First-principles data

Task: estimate the ωB97X-D3(BJ) result for gaseous PtBr4⁺ (quartet, cation of: platinum tetrabromide) (remark: a ground state's spin is unsure).
Answer: center-to-ligand d_min(Pt–Br) 2.333 Å, maximum centre-to-ligand Pt–Br distance 2.392 Å, minimum bond angle θ(Br–Pt–Br) 71 degrees and ∠(Br–Pt–Br)_max 169 degrees

Task: estimate the ωB97X-D3(BJ) result for gaseous PtBr2⁺ (doublet, cation of: platinum dibromide) (remark: a ground state's spin is unsure).
Answer: center-to-ligand d_min(Pt–Br) 2.230 Å, maximum centre-to-ligand Pt–Br distance 2.262 Å and angle Br-Pt-Br 102 degrees